Calculated properties

Crystal  Symmetry  Case  Functional  Result  measured
ordered Sc<sub>0.75</sub>Al<sub>0.25</sub>N  C2/m, No. 12  neutral Sc monovacancy (site 2 of 3), 48-atom supercell, referenced to the pure elements  PET-OMAD-S (machine-learned potential)  formation energy 9.0 eV  -
β-LiPb  -  -  PBEsol  E<sub>f</sub> -0.3 eV/atom  formation enthalpy -61.2 kJ/mol (β-brass type, 298 K)